compound, space group, functional, high-frequency dielectric constant, RI, linear birefringence, below-gap reflectance, electronic dipole polarizability [Å³ per formula unit]
GaAs3O9, No. 9, HSE06 hybrid DFT, 2.98, 1.73, 0.020, 0.071, 16.5